Calculated properties

| formula | case | functional | remark | mean length of the stretching bonds [Å] |
|---|---|---|---|---|
| α-cristobalite SiO2(101) with a single-silanol density of 4.9 nm⁻² | band of the O-C stretch of CH2 bonded to C and O (mixed with the skeletal bend at CH2 bonded to C and O; rock of CH2 bonded to C and O; the lower in wavenumber of 2 such; one mode per cell) at the reacting site after the step O-HfCl3* + glycol → O-HfCl2(OCH2CH2OH)* + HCl (earlier: HfCl4 binds at O-H and loses Cl as HCl), in-plane cell area of 1.6 nm² | rev-vdW-DF2 | the product may have lower forms | 1.457 |